{"compound": "monoclinic ZnSiSe₃", "space_group": "Cm", "system": "at 1 gigapascals", "method": "rVV10", "unit-cell parameter a [Å]": 14.53, "length of lattice vector b [Å]": 3.608, "lattice constant c [Å]": 9.089, "calculated density [g/cm^3]": 4.627, "average nearest-neighbour interatomic distance [Å]": 2.394, "smallest first-neighbour distance of silicon [Å]": 2.304}
{"compound": "beta-quartz silicon dioxide", "system": "(0001) in-plane biaxial strain of +1.6%", "method": "PBEsol", "energy relative to the unstrained structure [meV per atom]": 2.962, "mean in-plane stress σ∥ (positive = tensile) [GPa]": 2.274}
{"compound": "Cu2Al5", "space_group": "P63/mmc", "method": "r²SCAN", "DOS within ~0.4 eV of EF [states/eV per atom]": 0.329}
{"compound": "tetragonal SnSi₄Ge₅", "space_group": "I-4", "system": "uniaxially strained by +1% along [001]", "method": "HSE06@PBE", "calculated electronic band gap [eV]": 1.00}